Calculated properties

monoclinic ZrO2 (P21/c, #14), Cu_{Zr}, charge -1, atom: O with 3 Zr at 2.04 to 2.18 Å, 3.1 Å from the defect
functional: r²SCAN
remark: the ground state's spin is unsure
net Bader charge on O in the ground state: -1.31 e
Δq_Bader(O) relative to the pristine bulk: 0.05 e

gas-phase ion-pair formation e⁻ + NiMe2(tmeda) → NiMe2⁻ + tmeda⁺ + e⁻, tmeda: tetramethylethylenediamine
functional: ωB97M-V//ωB97X-D3(BJ)
remark: not checked against measurements
reaction threshold energy from thermochemistry at 0 K: 7.31 eV

fluorinated anatase TiO2(101), with 5.2 terminal F and 5.2 bridging F per nm², after adsorbing 1.7 HF per nm², reaction HF(g) → HF(surface, split or whole), periodic surface cell, 1.16 nm² in area
functional: HSE06//r2SCAN+rVV10
remark: not checked against measurements; a rebuilt layer, which a real surface needn't reach
mean energy of reaction for building up this coverage from zero: -0.47 eV
coverage-averaged reaction energy, 0.9 nm⁻² → this coverage: -0.88 eV

the reaction 3 W(s) + AlH3(N(CH3)3)(g) → AlN(s) + 3 WC(s) + 6 H2(g)
functional: rev-vdW-DF2
remark: this method missed its lab check, putting depositions too far uphill
electronic contribution to the reaction energy: -3.21 eV
reaction free energy ΔG(T = 200 °C, p_i = 1 bar for each gas): -6.76 eV
reaction free energy ΔG(T = 300 °C, p_i = 1 bar for each gas): -7.28 eV
reaction free energy ΔG(T = 400 °C, p_i = 1 bar for each gas): -7.81 eV

rutile GeO2 (P42/mnm), Tc on Ge's site, net spin 3 μB at charge 0 and 2 μB at charge -1
functional: r²SCAN
remark: one charge would lose its carrier to a band; such values missed their lab check
ΔE_rel at q = 0, initial geometry q = -1: 0.63 eV
S_HR in charge state 0, from the geometry of charge state -1: 8.1
effective phonon frequency ħΩ for charge state 0 in the 0/-1 configuration coordinate diagram: 66 meV
ΔE_rel at q = -1, initial geometry q = 0: 0.58 eV
S_HR in charge state -1, from the geometry of charge state 0: 7.5
effective phonon frequency ħΩ for charge state -1 in the 0/-1 configuration coordinate diagram: 65 meV

reaction Ir(cod)(Cp)* + H* → Ir(cod)* + CpH* on Ir(100), cod: 1,5-cyclooctadiene
functional: harmonic transition-state theory on rev-vdW-DF2
remark: this method missed its lab check on barriers; the path may rise further; only an estimate, as no saddle converged
log10(k_f/s⁻¹) at 200 °C, per site at unit coverages: 8.1
log10(k_f/s⁻¹) at 300 °C, per site at unit coverages: 8.8
log10(k_f/s⁻¹) at 400 °C, per site at unit coverages: 9.3
log10 k_b (s⁻¹ per site, unit coverages) at 300 °C: -17.5

oxygen interstitial near the interface between monoclinic HfO2(001) and amorphous SiO2, at a depth of 0.1 Å from interface 1 in m-HfO2, coordination 1 O at q = +2, 2 Si at q = -2
functional: r²SCAN
remark: one site in one model; a metastable level in HSE06; includes a wider rearrangement of the stack; the defect moves or rebonds away from this site; not converged with the cell's size; its depth differs with its charge; the same calculation in HSE06 missed its lab check
height of the +2/+1 charge-state transition level above the valence band maximum of monoclinic HfO2: 1.86 eV
height of the +1/0 charge-state transition level above the valence band maximum of monoclinic HfO2: 0.40 eV
height of the 0/-1 charge-state transition level above the valence band maximum of monoclinic HfO2: 1.13 eV

reaction Al(EtCp)(CH3)* → Al(CH3)* + (EtCp)* on Al/Ru-terminated RuAl(110)
functional: harmonic transition-state theory on optB88-vdW//rev-vdW-DF2
remark: the same calculation in rev-vdW-DF2 missed its lab check on barriers
log10 k_b (s⁻¹ per site, unit coverages) at 300 °C: 8.7

GeO2-on-germanium system with (001) substrate orientation, Ge atom (bonded to 1 O at 1.80 Å and 3 Ge at 2.42 to 2.44 Å; 1.7 Å into the Ge from the interface) in a stack
functional: HSE
remark: one small model of the interface
ground-state IAO charge of Ge: 0.39 e

Ta2C (P-3m1), Zn on Ta's site, rich limits set by the pure elements or spontaneous vacancies, ignoring other compounds
functional: optB86b-vdW on r2SCAN geometries
remark: not checked against measurements
heat of solution of bulk zinc at the Ta-rich limit: 3.01 eV
heat of solution of bulk zinc at the C-rich limit: 2.02 eV

HfZrO4 (Pc, #7), (Al_{Hf}–H_{i}) defect complex, polar orthorhombic phase, Hf and Zr in alternate (001) planes, charge -1, spin 1/2, about C1 symmetry, nucleus: Zr with 7 O at 2.04 to 2.31 Å, 3.55 Å from the atom with the most spin
functional: HSE
remark: hardly checked against measurements for such a metal; this charge is never the stable one; the orbital term is left out, and may be large; the isotropic part lacks core polarization
b(⁹¹Zr) (axial hf coupling, A∥ = a + 2b): 0.54 MHz

indium gallium oxide (amorphous, 1 In per 2 Ga), Ga atom (neighbours O at 1.81, 1.86 and 1.89 Å; nearest metal Ga at 3.00 Å; 1.82 Å from the defect) with the most spin in its sphere at an O vacancy with one H 2.5 Å away (charge 0; as H on metal; the missing O was bonded to 1 In and 3 Ga; the metals nearest to the vacant site are Ga at 1.8 Å, Ga at 2.0 Å, Ga at 2.3 Å, In at 2.6 Å and Ga at 3.2 Å)
functional: r²SCAN
remark: not checked against measurements; a learned potential made the glass; this method's Ga and In couplings were 30 to 70% too small in two measured radicals; the isotropic part lacks core polarization; this form is never the stable one in HSE06
⁶⁹Ga isotropic hyperfine coupling constant: 2089 MHz
gallium-69 principal hyperfine value of least magnitude: 2017 MHz
intermediate-magnitude principal value of the ⁶⁹Ga hyperfine tensor: 2018 MHz
largest-magnitude principal component of the gallium-69 hyperfine interaction: 2231 MHz

amorphous In-Ga-Zn-O (In:Ga:Zn = 1:1:2), O atom (bonded to 2 In, 1 Ga and 1 Zn; 3.19 Å from the defect) at an O vacancy (charge 0; the missing O was bonded to 1 In and 2 Zn; nearest metals Zn at 1.6 Å, Zn at 1.6 Å, In at 2.1 Å, Zn at 2.8 Å and In at 3.0 Å)
functional: LAK on r2SCAN geometries
remark: such values missed their lab check; a learned potential made the glass
oxygen-17 quadrupolar coupling C_Q: 2.15 MHz

gallium zinc oxide (amorphous, 2 Ga per 1 Zn), O atom (bonded to 3 Ga and 1 Zn; to 2 Ga and 1 Zn without the defect; 3.47 Å from the defect) at interstitial H (charge -1; as a hydroxyl; nearest metals Zn at 2.4 Å, Ga at 2.4 Å, Ga at 2.4 Å, Zn at 2.5 Å and Ga at 2.6 Å)
functional: LAK on r2SCAN geometries
remark: such values missed their lab check; a learned potential made the glass; metals trap two of the electrons; includes a lasting rearrangement of the glass
oxygen-17 quadrupolar coupling C_Q: -1.70 MHz

first transition state in water of acid Ge-O bond hydrolysis in Ge(OGeH3)(OH)2-OGeH3, cluster model of GeO2, with H3O⁺, 3 further explicit waters, etchant at 1 mol/L, associative path; at this point: Ge-O forms and H transfer
functional: B3LYP-D4/C-PCM
germanium–oxygen separation along the bond to the leaving group: 1.858 Å
imaginary frequency magnitude: 506 cm⁻¹
length of the partially formed Ge-O bond: 2.316 Å
∠(forming bond, bond to LG): 174 deg

subsurface interstitial O under the Si-terminated NbSi2(10-12) surface, the most weakly bound atom of an adsorbed layer of 9.8 O atoms/nm² (10 per cell), with the others left on the surface, most stable site up to 2.15 Å deep
functional: RPBE on rescaled rev-vdW-DF2 geometries
remark: the same calculation in rev-vdW-DF2 missed its lab check on pure metals; the layer reconstructs the surface, and other reconstructions may be lower; metastable, as a structure with another adatom moved lies lower; reference state: metastable, as a structure with one of the layer's atoms under the surface lies lower
energy referenced to oxygen adsorbed on the surface: 0.41 eV

WC (P-6m2, #187), Ar_{i}, Ar kicks one C atom off its site and occupies it, Ar pressure of 1 bar, assuming no compound formation
functional: RPBE on rescaled r2SCAN geometries
remark: not checked against measurements; the small cell strains the interstitial, raising its energy
log₁₀ solubility of Ar (Ar/host atomic ratio) at 100 °C: -231.5
log₁₀ solubility of Ar (Ar/host atomic ratio) at 400 °C: -131.4
log₁₀ solubility of Ar (Ar/host atomic ratio) at 800 °C: -84.9

missing Mo atom near the interface between an amorphous HfO2 overlayer and monolayer MoS2, 3.1 Å inside the 1L-MoS2 from interface 2, site with 6 bonds to S
functional: HSE06+D3(BJ)
remark: one site in one model; the carrier is trapped on other atoms nearby; this method missed its lab check
isotropic hyperfine coupling constant A_iso of the 95Mo nucleus with the most spin density, charge state +1: 52.6 MHz

reaction in which H2O2 oxidizes the Si-Si bond of the silicon model cluster Si(SiH3)(OH)2-SiH3 in water, oxidation in a single concerted step, etchant 1 M, no additional explicit water
functional: DLPNO-CCSD(T)/CBS//B3LYP-D4 plus ωB97M-V/SMD solvation
remark: this method missed its lab check
free energy of the pre-reaction complex with respect to the isolated reactants at 25 °C: 22.2 kJ/mol
ΔG‡ relative to separated reactants for 2 Si-O bonds forming, Si-Si bond breaking, O-O bond breaking and H transfer, 25 °C: 114.0 kJ/mol
relative free energy of the product complex (PC) at 25 °C, with the sum of the isolated reactants set to zero: -547.3 kJ/mol

indium gallium oxide (amorphous, 2 In per 1 Ga), O atom (bonded to 3 In and 1 Ga; 3.09 Å from the defect) at an O vacancy (charge 0; the missing O was bonded to 2 In and 1 Ga; nearest metals In at 1.6 Å, Ga at 1.7 Å, In at 2.6 Å, In at 3.3 Å and In at 3.6 Å)
functional: HSE06 on r2SCAN geometries
remark: such values missed their lab check; a learned potential made the glass; the sign means little, as η is near 1
oxygen-17 quadrupolar coupling C_Q: 2.25 MHz

CF2 adsorbed on the α-quartz SiO2(0001) surface bearing 9.7 F atoms per nm², 0.70 intact molecules per nm²
functional: HSE06-D3//r2SCAN+rVV10
remark: not checked against measurements; at best metastable, as a reacted form is lower in r2SCAN+rVV10
adsorption energy (negative if bound): -0.19 eV

rhombohedral BaTiO3 (R3m, #160), Mo_{i}
functional: r²SCAN
remark: the guest may have taken a host atom's site
nearest-neighbour Mo–O distance, charge state +6: 1.81 Å
nearest-neighbour Mo–O distance, charge state +5: 1.82 Å
nearest-neighbour Mo–O distance, charge state +4: 1.87 Å
nearest-neighbour Mo–O distance, charge state +3: 1.92 Å

Si3H8* on Si-terminated tetragonal WSi2(112) with O* preadsorbed at 12.9 nm⁻², slab area 1.24 × 10⁻¹⁴ cm² per cell
functional: rev-vdW-DF2
remark: the surface itself rearranges; it may split as it lands; may include a further rebuilding of the surface
q_ads (Bader): 0.11 e
adsorption-induced work function shift Δφ: -0.79 eV
ω_max of the adsorbate (harmonic): 2193 cm⁻¹

SiH3(NMe2) adsorbed on bare monoclinic WO3(001), 0.92 intact molecules per nm²
functional: RPBE-D3//r2SCAN+rVV10
remark: not checked against measurements; at best metastable, as a reacted form is lower in r2SCAN+rVV10
adsorption energy (negative if bound): -0.85 eV